Computed values

Crystal	System	Functional	Remark	Result
bare Ru(0001) surface	HfCl4 adsorbed on a full inhibitor layer of imidazole (bound by imidazole → C3H3N2* + ½ H2; 4.4 per nm²), 1.57 nm² periodic slab model	rev-vdW-DF2//r²SCAN+rVV10	not checked against measurements	molecular E_ads, negative for exothermic adsorption -1.41 eV
bare W(110) surface	reaction WF6 → WF5* + F* at a full inhibitor layer of bis(dimethylamino)dimethylsilane (bound by SiMe2(NMe2)2 → SiC4H12N* + C2H6N*; 1.3 per nm²), less one molecule per cell,, 1.48 nm² periodic slab model	r²SCAN+rVV10	-	q_B(reacting F, TS) from Bader charge analysis -0.74 e
methylated a-SiO2 slab modeling SiOCH, bearing 2.8 Si-CH3 groups and 1.4 OH groups per nm²	reaction O-[C3H9Si]* + Co(iPr-amd)2 → O-Co(iPr-amd)* + [C3H9Si]iPr-amd (Co(iPr-amd)2 = bis(N,N'-diisopropylacetamidinato)cobalt) at a full inhibitor layer of (dimethylamino)trimethylsilane (bound by SiMe3(NMe2) + H* → SiC3H9* + C2H7N; 0.7 per nm²), 1.45 nm² supercell, gas pressure 10 Pa	transition-state theory on HSE06-D3(BJ)//r²SCAN+rVV10	not checked against measurements; one patch of a glass that a learned potential made; the slab may have a lower form; with estimated vibrations	log10 of the forward rate constant from the adsorbed state (s⁻¹) at 250 °C -12.3
amorphous Al2O3 with 7.2 OH per nm², carrying the product of O-H* + MoO2Br2 → O-MoO2Br* + HBr	reaction MoO2Br* + H2 → MoHOBr(OH)*, 1.11 nm² cell, gas at 10 Pa	transition-state theory on ωB97M-V//r²SCAN+rVV10	not checked against measurements; one patch of a glass that a learned potential made; the slab has a lower form; with estimated vibrations	log10 of the forward rate constant from the adsorbed state (s⁻¹) at 250 °C -6.6